Calculated properties

We ran HSE06 on an added O atom (bonded to 3 Ga at 1.91 to 1.93 Å; 1.2 Å into the Al0.25Ga0.75N from the interface at the N face (000-1) of Al0.25Ga0.75N) at an N dangling bond (backed by three Ga) with O in place of the N (charge 0; 1.2 Å into the Al0.25Ga0.75N from the interface at the N face (000-1) of Al0.25Ga0.75N) in a stack of (0001) Al0.25Ga0.75N capped with Al2O3 (remark: one small model of the interface; the glass has partly ordered) and found that its IAO partial charge on O in the ground state is -0.74 e.
We ran r2SCAN with a full core hole on an O atom (neighbours Zn at 1.85 Å (which has 3 O), Zn at 1.97 Å (4 O), In at 2.11 Å (5 O), In at 2.46 Å (6 O)) in amorphous ternary oxide containing indium and zinc in a mole ratio of 1 to 2 (1 eV broadening applied, energies calibrated with the experimental ZnO peak, for defect-free quenched realization 7 after reorganising to a lower-energy structure) (remark: not checked against measurements; a learned potential made the glass) and found that its O K-edge absorption intensity at the top of peak 1 of 3 (as a cross section) is 0.76 Mb, its σ_peak (O K-edge, 2nd of 3 peaks) is 0.91 Mb and its O K-edge absorption cross section at the 3rd of 3 peaks is 0.40 Mb.